Computed values

When the gas-phase reaction Hf(MeCp)2Me(OMe) + NH3 → Hf(MeCp)2(NH2)(OMe) + CH4 is calculated with transition-state theory on r2SCAN-D4//PBE0-D3(BJ) (remark: not checked against measurements; the barrier from the reactants' complex may be much higher), the log10 of the rate per molecule in s⁻¹ under 100 Pa of the co-reactant (200 °C) is -8.4, the log10 of the rate per molecule in s⁻¹ under 100 Pa of the co-reactant (300 °C) is -6.5 and the log10 of the rate per molecule in s⁻¹ under 100 Pa of the co-reactant (400 °C) is -5.2. When a germanium dopant on a nitrogen site (GeN) in GaN (charge +2, spin 3/2, about C3v symmetry, nucleus: Ga with 3 N at 1.90 Å and 1 Ge at 2.41 Å, 2.41 Å from the atom with the most spin) is calculated with DD-PBE0 on HSE06 geometries (remark: the isotropic part lacks core polarization), the isotropic ⁶⁹Ga hyperfine coupling a is -55.7 MHz and the axial ⁶⁹Ga hyperfine coupling b (A∥ = a + 2b) is 15.1 MHz.